Simulation summary

We ran DFT (PBEsol) on Sn4Ge7C5 [Pm] and found that its energy of formation is 0.52 eV per atom.
We ran DFT (PBEsol) on ZrPdSi [Pnma, #62] and found that its bulk modulus is 177 GPa.